1. (2×1)-reconstructed Si(100) carrying one F on every dimer atom, etch step (*Ge)(*Si)(*SiF)SiF + HF(g) → (*Ge)(*Si)SiF2 + *SiHF (HF breaking the Si-Si dimer bond; Ge in place of one of the site's Si neighbours), 1.18 nm² cell: r2SCAN+rVV10 (remark: not checked against measurements) adsorption energy of the reactant in the initial state, negative when bound -0.42 eV, reaction energy from the separated reactants to the product -1.70 eV
2. otherwise H-terminated 4H-SiC(0001) with bilayer steps, reaction CH3Cl(g) → CH3* + Cl* (dissociative adsorption; CH3 goes to the C atom and Cl to the Si atom) at an atom of a step's edge and a top atom bonded to it (bare C and bare Si), 2.62 nm² cell: RPBE//r2SCAN+rVV10 (remark: not checked against measurements) ΔE_ads before reaction (negative if bound) -0.17 eV, reaction energy relative to the separated reactants -2.68 eV
3. (2×1) phase of H-covered Ge(001), reaction Si3H8(g) + H* → SiH3* + Si2H6(g) (exchange with a surface group; the molecule's Si atom gives one of its own H atoms to the leaving group, and takes the surface's) at a surface Ge atom, 2.56 nm² cell: HSE06-D3(BJ)//r2SCAN+rVV10 (remark: not checked against measurements) ΔE_ads before reaction (negative if bound) -0.69 eV, energy change on going from the separated reactants to the separated products -0.44 eV, ΔE_rxn from the separated reactants to the adsorbed products, prior to desorption -0.86 eV, energy cost of desorbing the gaseous product from the surface 0.42 eV
4. OH-terminated SiO₂(101) (α-cristobalite, single silanols, 4.9 OH nm⁻²), etch step (*O)3Sn(OH) + HF(g) → (*O)3SnF + H2O(g) (HF replacing OH; Sn in place of the reacting Si atom), 1.63 nm² cell: RPBE//r2SCAN+rVV10 (remark: not checked against measurements; a lower adsorbed state, with the proton already passed, may exist) energy of adsorption before reaction (negative = favourable) -0.37 eV
5. AlN(101̄0) with all outermost Al and N atoms singly capped by F and H respectively, etch step *AlF + *NH + HCl(g) → *AlF-Cl + *NH-H (HCl splitting its H-Cl bond over AlF and NH), 0.93 nm² cell: r2SCAN+rVV10 (remark: not checked against measurements) energy of adsorption before reaction (negative = favourable) -0.43 eV, reaction energy from separated reactants to product 1.57 eV
6. fluorinated (0001)-oriented alpha-phase Al₂O₃, fluorine areal density 10.2×10¹⁴ cm⁻², ligand transfer F* + AlCl(CH3)2 → CH3* + AlFCl(CH3), which hands CH3 to a top Al atom (originally bonded to 2 O and 2 F), 1.37 nm² cell: ωB97M-V//r2SCAN+rVV10 (remark: not checked against measurements; the starting site has a lower form) adsorption energy of the reactant in the initial state, negative when bound -1.64 eV, energy change of reaction, separated reactants to products after desorption -0.31 eV, ΔE_rxn (separated reactants → adsorbed products, before desorption) -1.44 eV, desorption energy of the gaseous reaction product 1.13 eV
7. bare Ir(111), reaction AlCl3 → AlCl2* + Cl* (dissociative adsorption), 1.02 nm² cell: rev-vdW-DF2//r2SCAN+rVV10 (remark: not checked against measurements) ΔE_ads before reaction (negative if bound) -1.88 eV, reaction energy relative to the separated reactants -1.63 eV, ΔE_rxn from the separated reactants to the product, at the most favourable site found -1.84 eV
8. β-Si₃N₄(0001) with NH₂ and NH coverages of 6.0 and 6.0 nm⁻², etch step (*N)2(*NH)GeF + H2O(g) → (*N)2GeF(OH)···*NH2 (H2O adding across the Ge-N back bond (to *NH); Ge in place of the reacting Si atom), 1.50 nm² cell: HSE06-D3(BJ)//r2SCAN+rVV10 with a CCSD(T) cluster correction (remark: not checked against measurements) energy of adsorption before reaction (negative = favourable) -0.44 eV, reaction energy from separated reactants to product 0.38 eV
9. Cu₂O(111) surface, no adsorbates or surface termination groups, reaction SiMe3(NMe2) → SiMe3* + NMe2* (dissociative adsorption), 1.24 nm² cell: RPBE//r2SCAN+rVV10 (remark: not checked against measurements; the reference surface relaxed to a lower form) ΔE_ads before reaction (negative if bound) -0.01 eV, reaction energy relative to the separated reactants 0.55 eV, ΔE_rxn from the separated reactants to the product, at the most favourable site found 0.06 eV
10. bare Si(001)-2×1 surface, reaction SbH3(g) → SbH2* + H* (dissociative adsorption; SbH2 goes to the Si atom and H to the Ge atom) at the two atoms of one dimer (bare Si and bare Ge), 2.36 nm² cell: r2SCAN+rVV10 (remark: not checked against measurements) ΔE_ads before reaction (negative if bound) -1.02 eV, reaction energy relative to the separated reactants -2.24 eV
11. clean Ge0.875Sn0.125(001)-2×1, strained to the lattice of Ge (−1.9%), reaction AsH3(g) → AsH2* + H* (dissociative adsorption) at the two atoms of one dimer (bare Ge and bare Ge), 2.56 nm² cell: r2SCAN+rVV10 (remark: not checked against measurements; one random arrangement of the alloy) ΔE_ads before reaction (negative if bound) -0.80 eV, reaction energy relative to the separated reactants -1.73 eV
12. fluorinated (1̄11) facet of m-HfO₂ carrying 18.3 F per square nanometre, ligand transfer F* + Hacac → acac* + HF, which hands acac to a top Hf atom (originally bonded to 5 F and 3 O), 1.31 nm² cell: RPBE//r2SCAN+rVV10 (remark: not checked against measurements; the starting site has a lower form; the surface is metastable, as it has a lower form) adsorption energy of the reactant in the initial state, negative when bound 0.11 eV, energy change of reaction, separated reactants to products after desorption 0.92 eV
13. clean GaN(10-10), reaction N2H4(g) → N2H3* + H* (dissociative adsorption; N2H3 goes to the Ga atom and H to the N atom) at two bonded surface atoms (bare Ga and bare N), 1.32 nm² cell: ωB97M-V//r2SCAN+rVV10 (remark: not checked against measurements) ΔE_ads before reaction (negative if bound) -2.11 eV, reaction energy relative to the separated reactants -3.18 eV
14. Si₀.₂₅Ge₀.₇₅(001) 2×1 surface with spectator H adatoms away from the reaction site, reaction Ge2H6(g) → GeH3* + GeH3* (dissociative adsorption) at the two atoms of one dimer (bare Si and bare Si), 2.51 nm² cell: r2SCAN+rVV10 (remark: not checked against measurements; one random arrangement of the alloy) ΔE_ads before reaction (negative if bound) -0.53 eV, ΔE_rxn from the separated reactants to the product, at the most favourable site found -2.62 eV
15. clean TiO₂(110) (rutile), etch step SOCl2(g) → Cl (on 1 Ti) + SOCl (on 1 O and 1 Ti) (SOCl2 breaking its S-Cl bond), 1.15 nm² cell: HSE06-D3(BJ)//r2SCAN+rVV10 (remark: not checked against measurements; sensitive to the slab's thickness) adsorption energy of the reactant in the initial state, negative when bound -1.10 eV, reaction energy from the separated reactants to the product -2.31 eV
16. amorphous InGaZnO4 with 6.9 OH per nm², reaction O-ZrCl3* + H2O → O-ZrCl2(OH)* + HCl (co-reactant's ligand exchange; following O-H* + ZrCl4 → O-ZrCl3* + HCl; the grafted Zr is bonded to one O and one OH of the surface), 1.16 nm² cell: HSE06-D3(BJ)//r2SCAN+rVV10 (remark: not checked against measurements; one patch of a glass that a learned potential made; the reference surface relaxed to a lower form) ΔE_ads before reaction (negative if bound) -0.93 eV, best-site reaction energy including product desorption, from separated reactants to separated products (best of the sites found) 0.49 eV
17. fluorinated monoclinic ZrO2(-111), with 18.0 F per nm², etch step HCl(g) → Cl (on 1 Zr) + H (on 1 O) (HCl splitting its H-Cl bond, starting over Zr and O), 1.33 nm² cell: HSE06-D3(BJ)//r2SCAN+rVV10 (remark: not checked against measurements; the surface is metastable, as it has a lower form) energy of adsorption before reaction (negative = favourable) -0.39 eV, reaction energy from separated reactants to product 0.46 eV